Calculated properties

rhombohedral AsAu3Cs3Sb [#160] / r²SCAN / calculated band gap Eg 1.55 eV
MnNbCl6 [R3] / r²SCAN+U+rVV10 / ρ 3.01 g/cm3 / E_compound − E_competing phases 41 meV/atom
tetragonal As2Ba2Ca2O [#139] / HSE / calculated minimum direct band gap 1.09 eV
tetragonal Li2O7SrTa2 [#139] / r²SCAN+rVV10 / G 87 GPa / elastic modulus 210 GPa
monoclinic MoO6Sr3 [#14] / GGA-PBE / ρ 5.03 g/cm3 / crystal binding energy relative to isolated atoms 5.61 eV atom⁻¹
NaZn2GaSe4 [R-3m] / HSE / calculated band gap Eg 1.95 eV
monoclinic LiN6Na2O2Sc [#12] / r²SCANh / calculated minimum direct band gap 4.93 eV / ρ 2.59 g/cm3 / E_compound − E_competing phases 73 meV/atom
orthorhombic ReSi2Tb [#63] / GGA-PBE / G 53.8 GPa / elastic modulus 142 GPa